Computed values

TiOF (titanium(III) oxyfluoride) [P4_2/m, tetragonal], double counting: following, bands: r2scan, kelvin: 600, wavelength: 5000 / r2SCAN+DMFT at 600 K with no U on the anions / DMFT-calculated reflectivity R at λ = 5000 nm 12 % / DMFT-calculated linear absorption coefficient for 5000 nm light 0.0 per μm / DMFT absorption onset (α = 5 μm⁻¹) in the insulating state 1.5 eV / solar absorptance α_s of the 200 nm insulating film (DMFT) 47 %